Computed values

An ordered monolayer of the alkyne C12H5F17 (R-C≡CH → RCC* + ½ H2, R = 1H,1H,2H,2H-perfluorodecyl) on bare (110)-oriented RuAl surface (3.19 molecules per nm², 2 per cell) was studied in optB88-vdW on rev-vdW-DF2 geometries (remark: not checked against measurements; r2SCAN+rVV10's magnetism here may be an artefact; noisy by about 0.05 eV), where its bare-surface work function Φ_0 equals 4.92 eV. An ordered monolayer of the thiol C8H18S (R-SH → RS* + ½ H2, R = octyl) on clean Cu(110) (4.46 molecules per nm², 2 per cell) was studied in rev-vdW-DF2 (remark: not checked against measurements), where its bare-surface work function Φ_0 equals 4.72 eV. An ordered monolayer of the phosphonic acid C6H7O3P (R-PO(OH)2 → RPO3H* + ½ H2, R = phenyl) on clean Nb(110) (3.72 molecules per nm², 2 per cell) was studied in BEEF-vdW on rev-vdW-DF2 geometries (remark: not checked against measurements), where its bare-surface work function Φ_0 equals 4.67 eV. An ordered monolayer of the carboxylic acid C7H6O2 (R-COOH → RCOO* + ½ H2, R = phenyl) on clean Ag(111) (3.97 molecules per nm², 2 per cell) was studied in optB88-vdW on rev-vdW-DF2 geometries (remark: not checked against measurements; noisy by about 0.05 eV), where its bare-surface work function Φ_0 equals 4.80 eV. An ordered monolayer of the sulfonic acid C6H6O3S (R-SO3H → RSO3* + ½ H2, R = phenyl) on clean Pt(111) (4.28 molecules per nm², 2 per cell) was studied in BEEF-vdW on rev-vdW-DF2 geometries (remark: not checked against measurements), where its bare-surface work function Φ_0 equals 5.92 eV. Within BEEF-vdW on rev-vdW-DF2 geometries, an ordered monolayer of the thiol C11H25NS (R-SH → RS* + ½ H2, R = 11-aminoundecyl) on bare Al(111) (4.15 molecules per nm², 2 per cell) (remark: not checked against measurements) is found to have a bare-surface work function Φ_0 of 4.27 eV. Within optB88-vdW on rev-vdW-DF2 geometries, an ordered monolayer of the alcohol C10H5F17O (R-OH → RO* + ½ H2, R = 1H,1H,2H,2H-perfluorodecyl) on clean Co(0001) (2.72 molecules per nm², 1 per cell) (remark: not checked against measurements; noisy by about 0.05 eV) is found to have a bare-surface work function Φ_0 of 5.23 eV. An ordered monolayer of the alkyne C6H10 (R-C≡CH → RCC* + ½ H2, R = butyl) on clean Ir(111) (5.24 molecules per nm², 1 per cell) was studied in r²SCAN+rVV10 on rev-vdW-DF2 geometries (remark: not checked against measurements), where its bare-surface work function Φ_0 equals 5.64 eV.